crystal	space group	system	functional	remark	result
amorphous InGaZnO_x (In/Ga/Zn molar ratio 5/1/3)	-	O atom (bonded to 2 In and 2 Zn; 3.82 Å from the defect) at an O vacancy holding one H (charge -1; as H on metal; the missing O was bonded to 2 In and 2 Zn; nearest metals In at 1.7 Å, In at 2.0 Å, Zn at 2.3 Å, Zn at 2.9 Å and Ga at 3.6 Å)	HSE06 on r2SCAN geometries	such values missed their lab check; a learned potential made the glass; it may ionize in a larger cell; metals trap two of the electrons, and in HSE06 such forms are almost never as stable as charge +1	¹⁷O QCC (C_Q) -2.14 MHz
SiC (carborundum)	P6_3mc, no. 186	C primary knock-on atom (PKA), 4H, one of the inequivalent sites, 4 bonds to Si, 192-atom cell, T = 0 K, recoil ~3° off [000-1], 3° off the vector to a bonded neighbor, impact parameter b = 0.1 Å for Si lying 1.9 Å ahead	r2SCAN molecular dynamics	not checked against measurements; from the kinematics of one head-on collision with a free atom	minimum incident H ion energy to transfer the threshold displacement energy (any surviving defect) 325 eV; minimum incident He ion energy to transfer the threshold displacement energy (any surviving defect) 124 eV; minimum incident B ion energy to transfer the threshold displacement energy (any surviving defect) 93.3 eV; minimum incident F ion energy to transfer the threshold displacement energy (any surviving defect) 98.0 eV; minimum incident Ar ion energy to transfer the threshold displacement energy (any surviving defect) 131 eV; minimum incident As ion energy to transfer the threshold displacement energy (any surviving defect) 195 eV
gaseous SnBrCl	-	-	ωB97X-D3(BJ)	-	dipole moment 3.17 D
transition state of the gas-phase protolysis Ir(acac)(CO)2 + PH3 → Ir(PH2)(CO)2 + Hacac	-	singlet path; Hacac: acetylacetone (enol), acac: acetylacetonate	ωB97X-D3(BJ)	-	r(H–O) for the bond being formed 1.26 angstrom; Mayer's bond order for the nascent hydrogen-oxygen bond 0.41
amorphous InGaZnO_x (In/Ga/Zn molar ratio 1/3/2)	-	O atom (bonded to 3 Ga; 3.17 Å from the defect) at an O vacancy holding one H (charge -1; as H on metal; the missing O was bonded to 2 Ga and 1 Zn; nearest metals Ga at 1.5 Å, Ga at 1.7 Å, Zn at 2.3 Å, Ga at 3.2 Å and Ga at 3.3 Å)	r²SCAN	such values missed their lab check; a learned potential made the glass; metals trap two of the electrons, and in HSE06 such forms are almost never as stable as charge +1	¹⁷O QCC (C_Q) 4.67 MHz; EFG asymmetry parameter η 0.36
bare Re(0001)	-	ordered monolayer of the thiol C12H26S (R-SH → RS* + ½ H2, R = dodecyl), 3.81 molecules per nm², 1 per cell	rev-vdW-DF2	this kind of calculation missed its lab check; such tilts were far too large	chain tilt angle from the surface normal 48 degrees
amorphous Si3N4 terminated with 4.3 F atoms and 4.3 NH groups per nm²	-	etch step (*N)2(*NH)SiF + HF(g) → (*N)(*NH)SiF2 + *NH (HF breaking the Si-N back bond (to *N)), central Si with r(Si–F) = 1.59 Å and r(Si–N) = 1.69, 1.80, 1.84 Å before reaction, scissile bond 1.80 Å, A_cell = 1.16 nm²	r2SCAN+rVV10	one patch of a glass that a learned potential made; one site of one small amorphous model; the surface is metastable, as it has a lower form	Si-F distance at the transition state (a bond that the reaction forms) 2.04 Å; N-H distance at the transition state (a bond that the reaction forms) 1.23 Å; fluorine–hydrogen separation in the transition state for the bond that breaks 1.21 angstrom; silicon–nitrogen separation in the transition state for the bond that breaks 2.00 angstrom; lower limit of the transition-state imaginary vibrational frequency 652 cm-1
amorphous ternary oxide containing indium and zinc in a mole ratio of 1 to 1	-	Zn atom (bonded to 3 O and 1 H; to 4 O without the defect; 1.78 Å from the defect) at an O vacancy with one H 2.2 Å away (charge -1; as H on metal; the missing O was bonded to 2 In and 1 Zn; the metals nearest to the vacant site are In at 1.6 Å, In at 1.8 Å, Zn at 2.3 Å, In at 3.2 Å and In at 3.3 Å)	r²SCAN	not checked against measurements; a learned potential made the glass; the structure isn't a minimum in HSE06; it may ionize in a larger cell; metals trap two of the electrons, and in HSE06 such forms are almost never as stable as charge +1; without the cell's charged background, about 0.2 eV higher per unit of positive charge; with the core hole its sign may differ	initial-state zinc 1s core-electron binding energy minus its mean value in the film without defects 0.01 eV; initial-state Zn 1s core-level binding energy shift relative to the same atom in the defect-free structure 0.15 eV